Calculated properties

We ran r2SCAN meta-GGA on the B-P pair (B<sub>Si</sub>–P<sub>Si</sub>) in 4H-SiC (4H polytype, charge 0, on the Si site with 4 C at 1.89 to 1.90 Å and the Si site with 4 C at 1.88 to 1.89 Å) (remark: such values missed their lab check) and found that its initial-state chemical shift of the carbon 1s binding energy for one atom 1.0 Å from the centre of the defect, referenced to the perfect lattice is 0.63 eV, its initial-state chemical shift of the carbon 1s binding energy for one atom 2.0 Å from the centre of the defect, referenced to the perfect lattice is -0.17 eV, its C 1s binding-energy shift from the defect-free crystal in the initial-state approximation (average of 2 atoms 2.4 Å from the defect center) is 0.78 eV, its Si 2p binding-energy shift from the defect-free crystal in the initial-state approximation (average of 3 atoms 2.6 Å from the defect center) is 0.00 eV, its C 1s binding-energy shift from the defect-free crystal in the initial-state approximation (average of 2 atoms 2.9 Å from the defect center) is -0.21 eV and its initial-state chemical shift of the carbon 1s binding energy for one atom 3.2 Å from the centre of the defect, referenced to the perfect lattice is 0.85 eV.